Calculated properties

PBEsol on HSE06 geometries run on corundum (aluminum oxide), oxygen interstitial, charge -1, spin 1/2, about C2 symmetry, nucleus: Al with 6 O at 1.86 to 2.03 Å, 2.48 Å from the atom with the most spin, mean of 2 alike (remark: this charge is never the stable one) finished: quadrupole coupling eQVzz/h of ²⁷Al = 5.22 MHz, net spin on the atom (in its Voronoi cell) = 0.003 electrons
hybrid DFT (HSE06) run on wurtzite aluminum nitride (P6_3mc, hexagonal), nitrogen vacancy, charge -2, spin 1/2, about Cs symmetry, nucleus: Al with 3 N at 2.02 to 2.04 Å, with the most spin finished: quadrupole coupling eQVzz/h of ²⁷Al = 2.64 MHz, field-gradient asymmetry η = 0.84, net spin on the atom (in its Voronoi cell) = 0.223 electrons, net s spin on the atom (in its PAW sphere) = 0.001 electrons, net p spin on the atom (in its PAW sphere) = 0.042 electrons, net d spin on the atom (in its PAW sphere) = 0.025 electrons
PBEsol on HSE06 geometries run on Si2N2O (disilicon dinitride oxide) (Cmc2_1, orthorhombic), substitutional aluminum on the silicon site, charge 0, spin 1/2, about C1 symmetry, nucleus: Al with 1 O at 1.69 Å and 3 N at 1.80 to 1.93 Å, part of the defect, 1.93 Å from the atom with the most spin finished: quadrupole coupling eQVzz/h of ²⁷Al = 11.0 MHz, net spin on the atom (in its Voronoi cell) = -0.003 electrons